compound; system; functional; remark; result
initially bare Al(110), after adsorbing 6.7 Br per nm²; reaction Br(g) → Br(surface), 0.90 nm² cell; r2SCAN+rVV10; this method missed its lab check; mean reaction energy (from zero up to this coverage) -3.32 eV
initially clean Ir(111) after adsorption of 11.8 Cl atoms per nm²; reaction Cl(g) → Cl(surface), surface area of 0.76 nm² per cell; rev-vdW-DF2//r2SCAN+rVV10; "r2SCAN+rVV10 missed its lab check; a rebuilt layer, which a real surface needn't reach"; mean reaction energy (from zero up to this coverage) -2.72 eV
hydroxylated anatase TiO2(001) (4.7 nm⁻² terminal OH) with 1.6 nm⁻² adsorbed HCl; reaction HCl(g) → HCl(surface, split or whole), surface area of 1.28 nm² per cell; rev-vdW-DF2//r2SCAN+rVV10; not checked against measurements; "mean reaction energy (from zero up to this coverage) -0.92 eV; mean reaction energy (from 0.8 per nm² up to this coverage) -0.98 eV"
initially clean monoclinic ZrO2(-111) with 10.5 O atoms per nm² replaced by S; reaction O(surface) + 1/2 S2(g) → S(surface) + 1/2 O2(g), surface area of 1.33 nm² per cell; rev-vdW-DF2//r2SCAN+rVV10; "not checked against measurements; a rebuilt layer, which a real surface needn't reach"; mean reaction energy (from zero up to this coverage) 2.12 eV
Si(100)-(2×1), with one OH and one H on each dimer, and every OH on the same side of the row, after replacing 2.5 OH per nm² by Cl; reaction OH(surface) + HCl(g) → Cl(surface) + H2O(g), 1.18 nm² cell; HSE06//r2SCAN+rVV10; r2SCAN+rVV10 missed its lab check on metals; "mean reaction energy (from zero up to this coverage) -0.19 eV; mean reaction energy (from 1.7 per nm² up to this coverage) -0.16 eV"
initially bare TiN(100), after replacing 11.2 N per nm² by O; reaction N(surface) + H2O(g) + 1/2 H2(g) → O(surface) + NH3(g), 0.71 nm² cell; r2SCAN+rVV10; "not checked against measurements; the slab may be too thin"; "mean reaction energy (from zero up to this coverage) -0.18 eV; mean reaction energy (from 8.4 per nm² up to this coverage) 0.13 eV"
InP(110) surface carrying 2.7 adsorbed fluorine atoms per nm², with no adsorbates beforehand; reaction HF(g) → F(surface) + 1/2 H2(g), surface area of 1.47 nm² per cell; HSE06//r2SCAN+rVV10; "r2SCAN+rVV10 missed its lab check on metals; a rebuilt layer, which a real surface needn't reach"; mean reaction energy (from zero up to this coverage) -0.41 eV
hydroxylated α-phase Al2O3(0001) with 15.3 bridging OH per nm², after replacing 15.3 OH per nm² with F; reaction OH(surface) + 1/2 F2(g) → F(surface) + 1/2 O2(g) + 1/2 H2(g), surface area of 1.37 nm² per cell; RPBE//r2SCAN+rVV10; not checked against measurements; mean reaction energy (from zero up to this coverage) -0.91 eV